Computed values

With DFT (PBEsol), we obtain for the band of the symmetric Ge-H stretch of GeH2 bonded to Ge (one mode per cell) at the reacting site after the step Ge2H6(g) → Ge2H5* + H* (at neighbouring atoms of two dimers in one row (bare Si and bare Si)) on silicon (001) (clean, 2x1 reconstruction) (2.4 nm² per periodic cell) (remark: not checked against measurements; the product may have lower forms; rough, from few k-points) an IR intensity per cell summed over both in-plane directions of 56 km/mol.
Calculations on the band of the skeletal bend at N bonded to two C and Si (mixed with the skeletal bend at Si bonded to two C, N and O; one mode per cell) at the reacting site after the step O-H* + SiMe3(NMe2) → O-SiMe2(NMe2)* + CH4 on amorphous SiO2 with 4.1 OH per nm² (1.5 nm² cell) with DFT (PBEsol) (remark: not checked against measurements; one small patch, and a learned potential made the glass; the product may have lower forms; less sure, as it couples to atoms that were held) yield an IR intensity per cell with the field normal to the surface of 14 km/mol.